Calculated properties

## Ti₄Co₃IrP₄ [#215]
PET-OMat-S (machine-learned potential) results
G_H: 90.93 GPa
E_Hill: 233.7 GPa
c11: 279.5 GPa
c12: 132.1 GPa
c44: 104.7 GPa
Poisson's ratio from the Hill-averaged bulk and shear moduli: 0.285

## YLu2Sc3Pd6 [Immm], +1% uniaxial strain along [001]
r²SCAN+SOC results
electronic density of states near the Fermi level (within about 0.4 eV): 0.599 states/eV per atom

## SrMn₂N₃ [#63], ε_biax = -2.25% in the (010) plane
PBEsol+DMFT results
largest lasting magnetic moment of any d shell in the paramagnetic regime: 0.612 Bohr magnetons
largest instantaneous d-shell magnetic moment: 1.985 Bohr magnetons
quasiparticle mass enhancement: 1.646

## C₂₀F₁₄N₄ [#2], at 3 GPa
r²SCAN+D3(BJ) results
remark: doubtful
CBM effective mass: 3.19 m₀

## HgCuSSe [#156]
PET-OMat-S (machine-learned potential) results
remark: without LO-TO splitting
maximum zone-center phonon frequency (no LO-TO splitting): 291 cm-1

## Ca₂Ir₄LiSi₃ [#115]
SevenNet-l3i5 (machine-learned potential) results
formation energy: -0.82 eV/atom

## RbPdF₆ [#166]
GGA-PBEsol results
formation energy: -1.61 eV/atom

## Ga₄Al₃As₇ [#146]
SOGGA results
formation energy: -0.31 eV/atom

## C₃₈H₅₂N₂Te₂ [#2]
HSE06+D3 results
crystallographic density D_x: 1.547 g/cm³
mean NN distance: 1.142 Å
a: 5.867 Å
unit-cell edge length b: 11.71 Å
c-axis lattice parameter: 12.72 Å
average nearest-neighbor distance at the 2-coordinate Te site: 2.067 Å

## AsOF [#14]
rev-vdW-DF2 results
volume: 16.0 Å^3/atom

## BiIn₂FeO₆ [#146]
GGA-PBEsol results
remark: not the ground state
net magnetization: 0.50 μB per atom

## LaCoIn5 [P4/mmm], +0.75% shear strain between [100] and [001]
r²SCAN results
mean NN distance: 2.877 Å
minimum first-shell coordination distance d_min of Co: 2.711 Å
largest Co–ligand distance in the first coordination shell: 2.734 Å

## Ba₅Zn₆ [#187]
GGA-PBEsol results
formation energy: -0.14 eV/atom

## Mn14CrCo [P4/mmm], at 16 GPa
r²SCAN results
relative volume change: -4.641 %

## Ni₃Co₃Ga₂ [#47], ε_biax = +2.4% in the (001) plane
TASK results
net magnetization: 0.73 μB per atom

## CuSn₆Sb₂ [#189]
LDA results
remark: doubtful: it includes the strain energy of another functional's geometry
formation energy: 0.06 eV/atom

## ZrGe₅As₈ [#82]
OFR2 results
electronic density of states near the Fermi level (within about 0.4 eV): 0.333 states/eV per atom

## MgScPdNi [F-43m]
HSE results
electronic density of states near the Fermi level (within about 0.2 eV): 0.461 states/eV per atom
mean Fermi speed: 7.561 10⁵ m/s

## NaRhF₆ [#148]
MVS results
electronic density of states near the Fermi level (within about 0.2 eV): 0.881 states/eV per atom
spin polarisation near the Fermi level: -100 %
largest local magnetic moment (spin contribution): 1.241 Bohr magnetons

## Mg2ZnO3 [P21/m]
HLE16 results
directionally averaged hole effective mass (harmonic mean): 1.529 m₀

## Sn₆N₆TeS₂ [#162]
GGA-PBEsol results
electronic density of states near the Fermi level (within about 0.4 eV): 0.222 states/eV per atom
G_H: 26.93 GPa
E_Hill: 75.13 GPa
c11: 196.9 GPa
c12: 98.60 GPa
c13: 77.80 GPa

## C50H60N4S2 [P-1], at 2 GPa
PET-OMat-S+D3(BJ) (machine-learned potential) results
lowest ω_opt(Γ) (< 0 if imaginary): -30.71 cm-1

## IrF₃ [#167]
GGA-PBEsol results
directionally averaged hole effective mass (harmonic mean): 2.106 m₀

## Cu₅Sn [#155]
AM05 results
electronic density of states near the Fermi level (within about 0.2 eV): 0.273 states/eV per atom

## CrMn2Pt [Fm-3m]
PET-OMat-S (machine-learned potential) results
formation energy: -0.14 eV/atom

## akimotoite (MgSiO3) [R-3]
mBJ results
photon energy at which the absorption coefficient reaches 10 μm⁻¹: 8.984 eV
reflectivity R(λ = 589 nm): 5.545 %
n(589 nm): 1.616
k (589 nm): 0.000
n(193 nm): 1.724
k (193 nm): 0.000
experiment: MgSiO3 (enstatite): refractive index 1.65 (approximate average index)

## Ti₂GeSiO₈ [#82], cell parameters taken from Zr₂GeSiO₈
MS2 results
calculated min. direct gap: 2.713 eV

## InGa₂TeSe₂ [#156]
revPBE0 results
calculated min. direct gap: 1.508 eV

## B₂PAs [#122], +1.6% uniaxial deformation along [001], cell otherwise fixed
DD-RSH-CAM results
calculated min. direct gap: 2.131 eV

## RbAgF₆ [#166]
r²SCAN results
volume: 16.0 Å^3/atom

## Cs₄MgAs₂ [#166]
SevenNet-0 (machine-learned potential) results
lowest ω_opt(Γ) (< 0 if imaginary): 27.20 cm-1

## ZnH₁₂TeO₉ [#146]
LDA results
remark: doubtful
directionally averaged hole effective mass (harmonic mean): 2.794 m₀